Within r²SCAN+U+rVV10, Cl₉Fe₂K₃ (space group C2, No. 5) is found to have an E_form of -1.6 eV atom⁻¹. Within LDA, CrOCl (chromium(III) oxychloride) (space group Pmmn, No. 59) (compare: mixture) is found to have a computed LDA band gap of 0.40 eV. Experiment gives it a band gap of 2.8 eV (bulk). F₁₂K₃Pd₄ (space group P4/mmm, No. 123) was studied in HSE06, where its computed VBM–CBM gap equals 1.1 eV. Within r2SCAN, LuO₄Ru (space group C2/c, No. 15) is found to have a computed minimum direct band gap of 0.46 eV. Ba₂S₄Zr (space group I4/mmm, No. 139) was studied in r²SCANh, where its net magnetization equals 0.0 Bohr magnetons per atom. LaN₅Y₄ (space group C2/m, No. 12) was studied in r2SCAN, where its average volume per atom equals 15 Å³/atom. Within r²SCAN+rVV10, K₄O₁₄V₅ (space group C2, No. 5) is found to have an E_form of -2.5 eV atom⁻¹. KLaO₄Tc (space group P4/nmm, No. 129) was studied in r2SCAN, where its ρ equals 5.48 g/cm3, its ΔE vs. competing phases equals -8 meV atom⁻¹ and its cohesive energy (E_coh) equals 5.66 eV atom⁻¹. Rb3P (space group P63/mmc) was studied in HSE06, where its computed minimum direct band gap equals 0.62 eV. Within PBE, RbScCl3 (space group P63/mmc) is found to have an average volume per atom of 29 Å³/atom. Mo3Se4Cl4 (space group P3m1) was studied in HSE06, where its computed minimum direct band gap equals 1.50 eV. ThPtGe (space group P63mc) was studied in PBEsol, where its net magnetization equals 0.0 Bohr magnetons per atom.